Relaxed structures from a DFT study of the gas-phase silylation ScCl3 + Si2Cl6 → Sc(SiCl3)Cl2 + SiCl4

They can include metastable forms and fragments. Learned potentials proposed many of the starting structures.

The reactants' complex (9 Cl, 1 Sc and 2 Si atoms, singlet), relaxed in ωB97X-D3(BJ):
12
pbc="F F F"
Sc -1.085 -1.785 -1.504
Cl -0.946 -1.978 0.783
Cl -3.183 -1.892 -2.372
Cl 0.569 -2.664 -2.801
Cl -0.713 0.78 -1.591
Si -0.387 1.492 0.373
Cl -2.078 1.258 1.427
Cl -0.062 3.464 0.066
Si 1.541 0.493 1.234
Cl 2.888 1.992 1.458
Cl 1.19 -0.334 3.036
Cl 2.266 -0.828 -0.11
